We ran transition-state theory on PBEsol on one adsorbed Cu atom at an A-type step (square microfacet) of Cu(111) with an alternating Cu–Co step edge (remark: the same calculation in r2SCAN+rVV10 missed its lab check on barriers; the added element's arrangement is assumed) and found that its k_hop,down per path (T = 25 °C) is 750 s⁻¹, its k_hop,down per path (T = 100 °C) is 59000 s⁻¹, its k_hop,down per path (T = 250 °C) is 8.7e+06 s⁻¹ and its k_hop,down per path (T = 400 °C) is 1.4e+08 s⁻¹.